Formula & Symmetry & Case & Method & Remark & Result \\
\hline
Hf$_{2}$Se$_{3}$Te & P$\bar{3}$m1 & P3m1 atomic arrangement with 12% mixed pairs & PBE+D3(BJ) & - & enthalpy of formation -1.20 eV per atom \\
GaAl$_{3}$N$_{4}$ & Pm & +2% (010) biaxial strain, out-of-plane dimension fixed & GGA-PBEsol & - & hole effective mass (harmonic mean over directions) 0.668 m₀; energy difference ΔE with respect to the unstrained lattice 12.16 meV per atom; average in-plane stress (tensile positive) 8.780 GPa \\
Ru2Si & P63/mmc & - & GGA-PBE & - & average DOS within approximately ±0.2 eV of the Fermi level 1.315 states/eV per atom \\
L10 NiFe & P4/mmm & +0.5% equibiaxial strain in (001) & PET-OMat-S (machine-learned potential) & - & lowest optical-branch frequency at the BZ center (negative for an imaginary mode) 203.8 cm^-1 \\
RuNiSi$_{4}$ & R$\bar{3}$m & under 2.5 GPa & PW91 & - & average DOS within approximately ±0.2 eV of the Fermi level 0.341 states/eV per atom \\
Sc4InN5 & Immm & - & SevenNet-0 (machine-learned potential) & - & volume per atom 11.8 Å³ per atom \\
Al$_{2}$PAs & R3m & - & WC & - & K$_{0}$ 77 GPa \\
ZrTe$_{5}$ & - & sheet, +1.5% in-plane biaxial strain & GGA-PBE & - & vacuum work function 4.67 eV \\
CoPtPd2Si4 & Pm & -2% uniaxial strain along [010] & GGA-PBEsol & - & maximum distance from Si to its first-shell neighbors 2.624 angstrom; ⟨ε$_{⊥}$⟩ 0.834 % \\
PbHgS$_{2}$ & R$\bar{3}$m & - & r2SCAN+rVV10 & - & m$_{e}$* 0.19 m₀ \\
PtPdGe$_{2}$ & P2$_{1}$/m & - & GGA-PBE & doubtful: it includes the strain energy of another functional's geometry & enthalpy of formation -0.47 eV per atom \\
beta-HgS & - & - & GGA-PBE & doubtful: it includes the strain energy of another functional's geometry & energy difference ΔE with respect to the P3221 phase -25.31 meV per atom \\
Ba$_{3}$SrTa$_{2}$O$_{9}$ & P$\bar{3}$m1 & +1.6% equibiaxial strain in (11$\bar{2}$0) & GGA-PBEsol & - & energy difference ΔE with respect to the unstrained lattice 4.151 meV per atom; average in-plane stress (tensile positive) 2.632 GPa \\
hexagonal CdTe & - & under 1.5 GPa & WC & - & lowest optical-branch frequency at the BZ center (negative for an imaginary mode) 19.05 cm^-1 \\
Mo$_{2}$SeS$_{3}$ & - & sheet & Stillinger-Weber (force field) & - & lowest optical-branch frequency at the BZ center (negative for an imaginary mode) 135.7 cm^-1 \\
MoNbN$_{2}$ & P$\bar{6}$m2 & - & DFT-LDA & - & average DOS within approximately ±0.2 eV of the Fermi level 0.459 states/eV per atom; average Fermi velocity 3.874 10⁵ m/s \\